According to r2SCAN+rVV10, Ba3B2S6 (#12) has an electron density-of-states effective mass of 1.4 m₀, a Nc at 300 K of 4e+19 cm^-3, an energy separation between the two lowest conduction bands of 0.19 eV, an effective hole mass of 0.72 m₀, a hole DOS mass mdh of 1.3 m₀ and an effective density of states for holes at T = 300 K of 3.8e+19 cm^-3.

At the r²SCAN level, EuPdSn (Pnma) shows a max. atomic-sphere spin moment ms of 6.78 μ_B and a stabilization energy of the best altermagnetic state over the best competing magnetic state of -2.4 meV per magnetic atom.

At the r2SCAN+rVV10 level, Ti2Se9 (#2) shows a bulk modulus B0 of 19 GPa.

At the r²SCAN level, LaMgAgZn (#216) shows a volume per atom of 22.8 Å3/atom.

At the r²SCAN level, Ta6RhPt (Pm-3) shows an unscreened Drude plasma energy of 2.95 eV, a ħω of the lowest plasmon of 22.82 eV, an absorptance averaged over the solar spectrum in the opaque limit of 35 %, a visible light transmission (VLT) through a 10 nm film of 11 % and a mean imaginary part of the interband dielectric function from 800 to 2500 nm of 55.

At the r²SCAN level, Mg3Cu4Al2 (#12) shows a number of electrons in occupied 3d states per Cu atom of 9.8, a centre of gravity of the occupied Cu 3d states with respect to the Fermi energy of -3.55 eV, a number of electrons in occupied 3p states per Al atom of 3.2 and a centre of gravity of the occupied Al 3p states with respect to the Fermi energy of -3.48 eV.

At the r²SCAN level, Ra2AgO3 (#71) shows a mean Bader basin volume V_Bader of Ag of 18.4 Å3, a mean Bader basin volume V_Bader of Ra of 27.3 Å3 and a mean Bader basin volume V_Bader of O of 14.9 Å3.

At the r2SCAN+rVV10 level, ScWReO8 (#156) shows a number of electrons in occupied 2p states per O atom of 4.7 and an occupied O 2p band centre relative to the VBM of -2.20 eV.

According to r2SCAN+rVV10, C16H16N6O8 (C2) has a mean Bader basin volume V_Bader of C of 9.2 Å3, a mean Bader basin volume V_Bader of H of 4.7 Å3, a mean Bader basin volume V_Bader of O of 16.2 Å3 and a mean Bader basin volume V_Bader of N of 11.1 Å3.

According to HSE, Cs3K3CdCl8 (R-3m) has a calculated energy band gap of 5.37 eV.

According to r²SCAN, Y6Mg2ON (#225) has an unscreened Drude plasma energy of 2.35 eV, a ħω of the lowest plasmon of 7.92 eV, an absorptance averaged over the solar spectrum in the opaque limit of 52 %, a visible light transmission (VLT) through a 10 nm film of 26 % and a mean imaginary part of the interband dielectric function from 800 to 2500 nm of 21.

According to r2SCAN+rVV10 shifted to the HSE06 gap, Ba6SeS5 (#12) has a photon energy at which the direct absorption coefficient reaches 1 μm⁻¹ of 3.18 eV, a calculated onset energy in excess of the band gap Eg of 0.14 eV, a photon energy at which the direct absorption coefficient reaches 10 μm⁻¹ of 3.47 eV, a direct absorption coefficient at 589 nm of 0.00 per μm and an ideal solar cell efficiency for a 0.5 μm thick absorber with direct absorption only of 2.7 %.